DFT results

Ru4TiGe3 (I4/mmm, tetragonal); GGA-PBEsol; minimum optical phonon frequency ω_min at the Γ point (imaginary modes negative): 109.6 cm⁻¹
K2MoOCl5 (I4mm); MACE-MPA-0 (machine-learned potential); minimum optical phonon frequency ω_min at the Γ point (imaginary modes negative): -46.05 cm⁻¹
Al5FeRe4 (P4/mmm, tetragonal); PET-OMat-S (machine-learned potential); minimum optical phonon frequency ω_min at the Γ point (imaginary modes negative): 66.69 cm⁻¹
Pt6CoW (Fmmm, orthorhombic); EAM (force field); minimum optical phonon frequency ω_min at the Γ point (imaginary modes negative): 50.08 cm⁻¹
Pb7Se3Te4 (R3m, rhombohedral); MACE-MPA-0 (machine-learned potential); minimum optical phonon frequency ω_min at the Γ point (imaginary modes negative): 19.78 cm⁻¹
Pt3Ta (Fm-3m, cubic); HSE06; minimum optical phonon frequency ω_min at the Γ point (imaginary modes negative): 84.30 cm⁻¹
In7NSb6 (R3m, rhombohedral); PET-OMat-S (machine-learned potential); minimum optical phonon frequency ω_min at the Γ point (imaginary modes negative): -41.50 cm⁻¹
Cs4Au2PAs (Amm2); GGA-PBEsol; minimum optical phonon frequency ω_min at the Γ point (imaginary modes negative): 32.89 cm⁻¹
Be2Cd3Se5 (Imm2, orthorhombic); GGA-PBEsol; minimum optical phonon frequency ω_min at the Γ point (imaginary modes negative): 32.42 cm⁻¹
CuCAsS (R3m, rhombohedral); AM05; minimum optical phonon frequency ω_min at the Γ point (imaginary modes negative): -57.02 cm⁻¹
Hf4N2AsS (P-6m2); MACE-MPA-0 (machine-learned potential); minimum optical phonon frequency ω_min at the Γ point (imaginary modes negative): 59.25 cm⁻¹
BiInOS2 (P4/nmm); MACE-MPA-0+D3(BJ) (machine-learned potential); minimum optical phonon frequency ω_min at the Γ point (imaginary modes negative): 13.54 cm⁻¹
Ni8AuPdSn2 (P3m1); MACE-MPA-0 (machine-learned potential); minimum optical phonon frequency ω_min at the Γ point (imaginary modes negative): 32.56 cm⁻¹
Sr6Pt2Au (P-31m); PET-MAD-S 1.6 (machine-learned potential); minimum optical phonon frequency ω_min at the Γ point (imaginary modes negative): 46.92 cm⁻¹
CoNi3Ag4 (R3m); EAM (force field); minimum optical phonon frequency ω_min at the Γ point (imaginary modes negative): 34.71 cm⁻¹
BiGaS2 (R-3m, rhombohedral); MACE-MPA-0 (machine-learned potential); minimum optical phonon frequency ω_min at the Γ point (imaginary modes negative): 26.88 cm⁻¹
ordered LiMg0.5Cd0.5F3 (P4/mmm, tetragonal); PET-MAD-S 1.6+D3(BJ) (machine-learned potential); minimum optical phonon frequency ω_min at the Γ point (imaginary modes negative): -256.6 cm⁻¹
PbH4O2Br2 (C2/m, monoclinic); GGA-PBEsol; minimum optical phonon frequency ω_min at the Γ point (imaginary modes negative): -25.66 cm⁻¹; ε∞ (isotropic average): 3.113; mean long-wavelength refractive index: 1.764
SnInCo (F-43m, cubic); PET-OMat-S (machine-learned potential); minimum optical phonon frequency ω_min at the Γ point (imaginary modes negative): 137.1 cm⁻¹
Y4La (R-3m, rhombohedral); PET-OMat-S (machine-learned potential); minimum optical phonon frequency ω_min at the Γ point (imaginary modes negative): 36.44 cm⁻¹
Al3Ga4N4As3 (Imm2, orthorhombic); PET-OMat-S (machine-learned potential); minimum optical phonon frequency ω_min at the Γ point (imaginary modes negative): 44.44 cm⁻¹
PtNiCa2O6 (P-3m1, trigonal); GGA-PBEsol; minimum optical phonon frequency ω_min at the Γ point (imaginary modes negative): -157.7 cm⁻¹
ordered In1.5Al0.5O3 (Cmc21, orthorhombic); MACE-MPA-0 (machine-learned potential); minimum optical phonon frequency ω_min at the Γ point (imaginary modes negative): 58.04 cm⁻¹
RhTiLiGe (F-43m, cubic); HSE06; minimum optical phonon frequency ω_min at the Γ point (imaginary modes negative): 205.2 cm⁻¹